Simulation summary

formula & symmetry & method & remark & enthalpy of mixing ΔH_mix from the P213 end members RhBiS and RhPS [meV atom⁻¹] \\
\hline
Rh4BiP3S4 & R3 & DFT-LDA & doubtful: it includes the strain energy of another functional's geometry & 87.42 \\